Simulation summary

| formula | space group | system | method | result |
|---|---|---|---|---|
| InGaS2 | P63mc | - | r2SCAN+rVV10 | lowest Γ-point phonon frequency excluding acoustic modes (imaginary reported as negative) 21.42 cm-1 |
| monoclinic Ga7P6As | Cm | - | PET-MAD-S 1.6 (machine-learned potential) | lowest Γ-point phonon frequency excluding acoustic modes (imaginary reported as negative) 73.27 cm-1 |
| monoclinic Ge3Si | C2/m | - | GFN1-xTB (tight binding) | lowest Γ-point phonon frequency excluding acoustic modes (imaginary reported as negative) 51.00 cm-1 |
| orthorhombic SiGeO4 | Cmmm | - | PBEsol | lowest Γ-point phonon frequency excluding acoustic modes (imaginary reported as negative) 181.5 cm-1 |
| trigonal WMoN2 | P3m1 | - | r2SCAN | lowest Γ-point phonon frequency excluding acoustic modes (imaginary reported as negative) 99.09 cm-1 |
| trigonal YGaAl2N4 | P3m1 | under uniaxial strain of -3% in the [0001] direction | PBE | lowest Γ-point phonon frequency excluding acoustic modes (imaginary reported as negative) 76.01 cm-1; average electronic part of the relative permittivity 5.909; polarization-averaged long-wavelength refractive index 2.431; birefringence n_∥ − n_⊥ relative to the optic axis -0.098 |
| wurtzite CdTe | P63mc | - | AM05 | lowest Γ-point phonon frequency excluding acoustic modes (imaginary reported as negative) 27.93 cm-1 |
| C | - | ultrathin sheet, +1.6% in-plane biaxial strain | PBEsol | lowest Γ-point phonon frequency excluding acoustic modes (imaginary reported as negative) 879.3 cm-1 |
| trigonal In3PAsSb | P3m1 | - | PBEsol | lowest Γ-point phonon frequency excluding acoustic modes (imaginary reported as negative) 30.27 cm-1 |
| CuPt-ordered Ga2PAs | - | +2.25% (0001) biaxial strain, out-of-plane dimension fixed | PET-MAD-S 1.6 (machine-learned potential) | lowest Γ-point phonon frequency excluding acoustic modes (imaginary reported as negative) 71.96 cm-1 |
| WMoS4 | - | sheet, +2.25% biaxial strain in its plane | LDA | lowest Γ-point phonon frequency excluding acoustic modes (imaginary reported as negative) 139.0 cm-1 |
| rhombohedral PbB2SnO6 | R-3 | - | MACE-MPA-0 (machine-learned potential) | lowest Γ-point phonon frequency excluding acoustic modes (imaginary reported as negative) 78.50 cm-1 |
| tetragonal YIn2BN4 | I4/mmm | - | PET-OMAD-S (machine-learned potential) | lowest Γ-point phonon frequency excluding acoustic modes (imaginary reported as negative) -504.7 cm-1 |
| BaSrZrTiO6 | Pmmm | - | MACE-MPA-0 (machine-learned potential) | lowest Γ-point phonon frequency excluding acoustic modes (imaginary reported as negative) -293.6 cm-1 |
| monoclinic InAl4Sb5 | Cm | - | SevenNet-l3i5 (machine-learned potential) | lowest Γ-point phonon frequency excluding acoustic modes (imaginary reported as negative) 37.21 cm-1 |
| trigonal MgZnO2 | P3m1 | (0001) in-plane biaxial strain of -1% | PET-OMat-S (machine-learned potential) | lowest Γ-point phonon frequency excluding acoustic modes (imaginary reported as negative) 127.0 cm-1 |
| hexagonal ZrNbN2 | P-6m2 | (0001) in-plane biaxial strain of +1% | MACE-MPA-0 (machine-learned potential) | lowest Γ-point phonon frequency excluding acoustic modes (imaginary reported as negative) 163.9 cm-1 |
| hexagonal CuY2SnS6 | P-6m2 | - | PET-OMat-S (machine-learned potential) | lowest Γ-point phonon frequency excluding acoustic modes (imaginary reported as negative) -78.55 cm-1 |
| cubic Cu2AuAl | Fm-3m | - | PBE | lowest Γ-point phonon frequency excluding acoustic modes (imaginary reported as negative) 143.0 cm-1 |
| trigonal Cd4SSe2Te | P3m1 | (0001) in-plane biaxial strain of +2% | Stillinger-Weber (force field) | lowest Γ-point phonon frequency excluding acoustic modes (imaginary reported as negative) 46.07 cm-1 |
| wurtzite BeO | P63mc | - | MACE-MPA-0 (machine-learned potential) | lowest Γ-point phonon frequency excluding acoustic modes (imaginary reported as negative) 304.9 cm-1 |
| tetragonal In2AlP2Sb | I-4m2 | (001) in-plane biaxial strain of -0.75% | PBE | lowest Γ-point phonon frequency excluding acoustic modes (imaginary reported as negative) 42.07 cm-1 |
| Na2Te | Fm-3m | - | PW91 | lowest Γ-point phonon frequency excluding acoustic modes (imaginary reported as negative) 132.9 cm-1; average electronic part of the relative permittivity 4.276 |
| rhombohedral CdHgSSe | R3m | (0001) in-plane biaxial strain of -2% | PBEsol | lowest Γ-point phonon frequency excluding acoustic modes (imaginary reported as negative) 26.79 cm-1 |
| α-NiS | P63/mmc | (11-20) in-plane biaxial strain of +2.4% | PET-OMat-S (machine-learned potential) | lowest Γ-point phonon frequency excluding acoustic modes (imaginary reported as negative) 72.50 cm-1 |
| rhombohedral SrCaS2 | R-3m | - | LDA | lowest Γ-point phonon frequency excluding acoustic modes (imaginary reported as negative) 137.3 cm-1; average electronic part of the relative permittivity 5.217; polarization-averaged long-wavelength refractive index 2.284; birefringence n_∥ − n_⊥ relative to the optic axis 0.005 |
| hexagonal In2GaAlSe6 | P-6m2 | - | SevenNet-0 (machine-learned potential) | lowest Γ-point phonon frequency excluding acoustic modes (imaginary reported as negative) -77.03 cm-1 |
| orthorhombic TaNiGe2Si2 | F222 | - | PET-OMat-S (machine-learned potential) | lowest Γ-point phonon frequency excluding acoustic modes (imaginary reported as negative) -78.24 cm-1 |
| rhombohedral RbClF2 | R-3m | - | PET-MAD-S 1.6 (machine-learned potential) | lowest Γ-point phonon frequency excluding acoustic modes (imaginary reported as negative) 95.31 cm-1 |
| trigonal SiGe | P3m1 | +2% uniaxial deformation along [0001], cell otherwise fixed | PBEsol | lowest Γ-point phonon frequency excluding acoustic modes (imaginary reported as negative) 64.56 cm-1 |
| In2TeSe | - | ultrathin sheet, uniaxial strain of -1% in the sheet plane, transverse to the shortest primitive vector | PBEsol | lowest Γ-point phonon frequency excluding acoustic modes (imaginary reported as negative) 33.36 cm-1 |
| tetragonal Hf2Ge2SeS | P4mm | - | PET-OMAD-S (machine-learned potential) | lowest Γ-point phonon frequency excluding acoustic modes (imaginary reported as negative) 87.17 cm-1 |